Task: estimate the r²SCAN+SOC result for the Li2SrAsH(100) surface (space group Cmcm, no. 63) (t_film = 8.4 Å).
Answer: ionization energy 3.87 eV

Q: What does hybrid DFT (HSE06) give for the Sc2Mn2CSi2(100) surface (space group I4/mmm, no. 139) (t_film = 3.8 Å) (remark: doubtful: it includes the strain energy of another functional's geometry)?
A: The γ_surf is 1.48 J m-2.

Q: What does WC give for the ScPtCu(100) surface (space group I4mm, no. 107) (t_film = 5.0 Å) (remark: doubtful)?
A: The density of states within about 0.2 eV of the Fermi energy is 0.810 states/eV per atom.

Q: What does rVV10 give for a two-dimensional crystal of silver tetrachloroaurate (AgAuCl4) (space group C2/c, no. 15) (2-layer stack)?
A: The electron band mass is 1.87 m0.

Task: estimate the DFT (r2SCAN) result for substitutional Pt on the Si site in L12 trinickel silicide (on 1 of 8 sublattice sites).
Answer: density of states within about 0.4 eV of the Fermi energy 0.885 states/eV per atom

Task: estimate the hybrid DFT (HSE06) result for the (010) surface of Fe2Zr3Si4 (space group C2/m) (5.8 Å film).
Answer: magnetic moment 0.56 μB/atom

Task: estimate the r²SCAN+SOC result for the Hf3Si(111) surface (space group Pm-3m, no. 221) (t_film = 7.3 Å) (remark: doubtful: it includes the strain energy of another functional's geometry).
Answer: γ_surf 1.77 J m-2

Task: estimate the BLYP result for substitutional Mg on the Li site in Li2TlAsS4 (space group I-42m, no. 121) (on 1 of 8 sublattice sites).
Answer: calculated largest energy gap near the Fermi level 1.235 eV and calculated occupied-unoccupied gap 0.000 eV